Computed values

3C-silicon carbide (space group F4̄3m), magnesium dopant on a silicon site, charge -2, no free-carrier scattering, 1e20 defects/cm³ by r2SCAN + T-matrix and Boltzmann transport (remark: this method missed its lab check on dopants that give free carriers; the defect's scattering is probably a little low; may not be converged in the phonon mesh) -> reduction of the lattice thermal conductivity at 300 K 33 %, added thermal resistivity at 300 K 0.96 m K/kW